According to r2SCAN+rVV10 shifted to the HSE06 gap, As1 I5 Rb2 (space group I4mm) has a refractive index n (λ → ∞) of 2.19, an optical dielectric constant of 4.81, a refractive index at 589 nm of 2.44, a double refraction at long wavelengths of 0.320, a Δn(589 nm) of 0.501 and an Abbe coefficient of 4.4.
According to r2SCAN+rVV10, Cs2KYBr6 (space group P21/c) has an electron effective mass perpendicular to the ab plane of 2.1 m_0, an electron effective mass along b of 3.5 m_0 and an electron effective mass along a of 4.4 m_0.
According to DFT-r2SCAN, Fr1 Nb1 O8 P2 (space group C2/m) has an E_above_hull of 0.0 meV per atom, a D_calc of 4.02 g/cm³ and a formation energy per atom including spin-orbit coupling of -2.603 eV atom⁻¹.
At the DFT-r2SCAN level, Ir1 La2 P2 Pd1 (space group P6̄m2) shows a 4d-projected electron count per Pd site in the occupied bands of 9.2, a centre of gravity of the occupied Pd 4d states with respect to the Fermi energy of -3.49 eV, a 3p-projected electron count per P site in the occupied bands of 3.8 and a centre of gravity of the occupied P 3p states with respect to the Fermi energy of -3.44 eV.
At the DFT-r2SCAN level, Ca2 Ga4 Ir3 Mg1 (space group P4̄m2) shows a plasma energy ħω_p of 3.95 eV, a root-mean-square Fermi velocity of 5.07 ×10⁵ m/s, a product of resistivity and mean free path of 16.5 ×10⁻¹⁶ Ω m², a min. plasma freq. of 2.92 eV, a Drude plasma energy (maximum over directions) of 4.37 eV and a resistivity–mean free path product along the best axis of 13.7 ×10⁻¹⁶ Ω m².
According to r2SCAN+rVV10, Pu1 Rb2 Se4 Tl1 (space group P2/m) has an average volume per atom of 31.3 Å³/atom.
According to DFT-r2SCAN, the 57Fe nuclear gamma resonance (NGR) spectrum of filled skutterudite CeFe₄P₁₂ has a Fe Mössbauer isomer shift with respect to α-iron of -0.01 mm/s, a QS(Fe) of 0.32 mm/s, a Vzz at the Fe nucleus of 1.93 ×10²¹ V/m² and an iron electric field gradient (EFG) asymmetry parameter of 0.00.
At the DFT-r2SCAN level, Ba3 Cd1 O6 Ru1 (space group R3̄c) shows a Vzz at the Ba nucleus of 10.5 ×10²¹ V/m², a barium electric field gradient (EFG) asymmetry parameter of 0.95, a magnitude of CQ(Ba) of 59.9 MHz, a highest nuclear quadrupole resonance frequency of barium of 34.2 MHz, a Vzz at the Cd nucleus of -11.9 ×10²¹ V/m² and a cadmium electric field gradient (EFG) asymmetry parameter of 0.19.